Calculated properties

When Mg3InGaO6 in R3m is calculated with r²SCAN, the formation enthalpy is -2.5 eV atom⁻¹.
When U3Zr2C5 in C2/m (non-spin-polarized) is calculated with r²SCAN, the formation enthalpy is -0.5 eV atom⁻¹.
We ran HSE06 on CrVO4-type InPO4 in Cmcm and found that its formation enthalpy is -2.1 eV atom⁻¹.
When Nb3WSe8 in Cm is calculated with r²SCAN+rVV10, the formation enthalpy is -0.9 eV atom⁻¹.
When K2AgTaTe2Se2 in Fdd2 is calculated with r²SCAN+rVV10, the formation enthalpy is -0.9 eV atom⁻¹.
When MgIn2Se4 in Fd-3m is calculated with r²SCAN+rVV10, the formation enthalpy is -0.9 eV atom⁻¹.
When ScNb3O6 in P6322 is calculated with HSEsol, the formation enthalpy is -2.9 eV atom⁻¹.
When AcBiAl2O6 in Imm2 is calculated with HSE06, the formation enthalpy is -2.7 eV atom⁻¹.
We ran r²SCAN+rVV10 on ordered HgTe0.25Se0.25S0.5 in I-42m and found that its formation enthalpy is -0.2 eV atom⁻¹.
We ran r²SCAN on Sc2Fe3Al in R-3m and found that its formation enthalpy is -0.3 eV atom⁻¹.
We ran r²SCAN+U on MnFeCrO4 in Imma and found that its formation enthalpy is -2.1 eV atom⁻¹.
We ran r²SCAN on Mg24HgZn7O32 in P4/mmm and found that its formation enthalpy is -2.6 eV atom⁻¹.
We ran r²SCAN on RhTiVO6 in P-421m and found that its formation enthalpy is -2.3 eV atom⁻¹.
When Ge2ON2 in Imm2 is calculated with r²SCAN+rVV10, the formation enthalpy is -0.7 eV atom⁻¹.
When Er2GeI2 in R-3m is calculated with optB86b-vdW, the formation enthalpy is -1.2 eV atom⁻¹.
When PdAs2 (palladium diarsenide) in Pa-3 is calculated with r²SCAN, the formation enthalpy is -0.3 eV atom⁻¹.
When MgPdSe2 in P42/mmc is calculated with r²SCAN, the formation enthalpy is -0.8 eV atom⁻¹.
When RbGaPo2 in C2/c is calculated with HSE06, the formation enthalpy is -0.6 eV atom⁻¹.
When RbBe2I5 in P31m is calculated with r²SCAN+rVV10, the formation enthalpy is -0.9 eV atom⁻¹.
When Cs3Ca2F7 in I4/mmm is calculated with r²SCAN+rVV10, the formation enthalpy is -3.6 eV atom⁻¹.
We ran r²SCAN0 on PtSnSi22O48 in C2/m and found that its formation enthalpy is -2.8 eV atom⁻¹.
We ran r²SCAN+U on Ni(BF4)F in P4/n and found that its formation enthalpy is -2.7 eV atom⁻¹.
We ran r²SCAN+rVV10 on NaPtGa2 in R-3m and found that its formation enthalpy is -0.5 eV atom⁻¹.
When MgHf4Nb6Sn4C8 in P2/m is calculated with r²SCAN, the formation enthalpy is -0.6 eV atom⁻¹.